{"formula": "amorphous Ta₀.₆₄Ca₀.₁₆Fe₀.₁₁Au₀.₀₉", "xc": "r2SCAN", "remark": "a learned potential made the glass; the alloy has partly unmixed", "constant-volume specific heat (harmonic approximation, 500 K) [kJ/(kg K)]": 0.169, "constant-volume specific heat (harmonic approximation, 600 K) [kJ/(kg K)]": 0.170}